DFT results

We ran ωB97M-V//ωB97X-D3(BJ) on gaseous SnCl4(PH3) (name: tetrachloro(phosphine)tin) and found that its energy change of the anion on relaxation from the neutral geometry (anion consists of weakly bound fragments) is -1.24 eV.

We ran ωB97M-V//ωB97X-D3(BJ) on gaseous MoCl3(NCMe) (name: (acetonitrile)trichloromolybdenum) and found that its ΔE for anion relaxation from the neutral geometry to a rearranged structure is -1.15 eV.